First-principles data

InGaZnO4 (space group P2/m), Ga on Zn's site next to a vacancy of O, with its cations ordered, on the O site with 2 Ga + 2 Zn neighbours at a mean 1.99 Å, net spin 1 μB at charge +2 and 0 μB at charge +1, in a metastable form at charge +2 / r²SCAN (remark: one charge is never the lowest (negative U); the pair isn't bound at some charges; such values missed their lab check) / lattice relaxation energy in charge state +2, starting from the relaxed structure of charge state +1: 1.11 eV / Huang–Rhys factor on the q = +2 potential energy surface, starting from the q = +1 structure: 53 / effective harmonic phonon energy of the q = +2 potential energy curve in the +2/+1 configuration coordinate diagram: 17 meV / lattice relaxation energy in charge state +1, starting from the relaxed structure of charge state +2: 1.00 eV / Huang–Rhys factor on the q = +1 potential energy surface, starting from the q = +2 structure: 41 / effective harmonic phonon energy of the q = +1 potential energy curve in the +2/+1 configuration coordinate diagram: 20 meV
the reaction SiH3F* → SiH2F* + H* on Si-terminated CoSi2(111) / RPBE//rev-vdW-DF2 / barrier height from the adsorbed reactant to the transition state: 0.57 eV / TS energy vs. gas-phase reactant: 0.66 eV
rock salt ZnO with Mg on 25% of the cation sites, stress-free, one quasi-random Zn36Mg12O48 cell / GGA-PBEsol (remark: the same calculation in r2SCAN+rVV10 missed its lab check) / energy referenced to the wurtzite polymorph: 106.2 meV per formula unit
monoclinic hafnium oxide (space group No. 14), As_O center, on the O site with 3 Hf neighbours at a mean 2.08 Å, net spin 0 μB at charge +7 and 1 μB at charge +6 / r²SCAN (remark: it has rearranged away from the named sites; one charge is never the lowest (negative U); an unsure charge correction; this method missed its lab check) / (+7/+6) level relative to the valence band maximum: 1.19 eV / (+7/+6) level's depth below the conduction band minimum: 3.39 eV
gas-phase negative ion formation via e⁻ + WH2F4 → WHF4 + H⁻ / ωB97M-V//ωB97X-D3(BJ) (remark: not checked against measurements) / thermodynamic threshold energy at 0 K: 1.25 eV
Si2N2O (space group Cmc21), C on N's site next to a vacancy of N, charge -1, spin 1/2, about C1 symmetry, nucleus: Si with 1 O at 1.64 Å and 2 N at 1.72 to 1.75 Å, with the most spin / HSE (remark: the isotropic part lacks core polarization) / ²⁹Si isotropic hyperfine coupling constant: -802 MHz / anisotropic ²⁹Si hyperfine constant b (A∥ = a + 2b): -46.8 MHz
gaseous Al(MeCp)Me2⁺, doublet, cation of: dimethyl(methylcyclopentadienyl)aluminium / ωB97X-D3(BJ) / ZPE: 4.978 eV
the reaction AlFI2* → AlFI* + I* on Al-terminated Al3Ti(110) / r²SCAN+rVV10//rev-vdW-DF2 (remark: the same calculation in rev-vdW-DF2 missed its lab check) / barrier height from the adsorbed reactant to the transition state: 0.21 eV / TS energy vs. gas-phase reactant: -2.34 eV
pair of neutral Ga and Tl atoms in vacuum, lowest electronic state found, classical scattering by the repulsive part of the potential, by centre-of-mass energy / scalar-relativistic PBE0 (remark: not checked against measurements) / elastic momentum-transfer cross section Qm at 100 eV: 4.84 Å² / elastic momentum-transfer cross section Qm at 300 eV: 3.15 Å² / elastic momentum-transfer cross section Qm at 1000 eV: 1.77 Å² / elastic momentum-transfer cross section Qm at 3000 eV: 0.981 Å²
exit-channel complex of the gas-phase HfF4 + Si2H6 → HfHF3 + SiH3SiH2F ligand exchange, singlet / ωB97M-V//ωB97X-D3(BJ) (remark: not checked against measurements) / 298 K enthalpy referenced to the isolated reactants: 50.7 kJ mol⁻¹
the gas-phase protolysis RhCl(PF3)2 + HI → RhI(PF3)2 + HCl / PBE0-D3(BJ)//ωB97X-D3(BJ) (remark: the same calculation in ωB97M-V missed its lab check on transition metals' reaction enthalpies) / ΔH of reaction at 298 K: -36.7 kJ mol⁻¹
H interstitial in 1:4:1 (In:Ga:Zn) amorphous In-Ga-Zn oxide, 174-atom sample no. 5, Fermi level at the conduction band minimum, against ½H2 / HISS (remark: a learned potential made the glass; the activation energy is too high, to judge by measurements; the highest saddle's energy is only estimated) / combined formation (lowest) and long-range migration energy, E_f + Eb, in the +1 charge state: 0.98 eV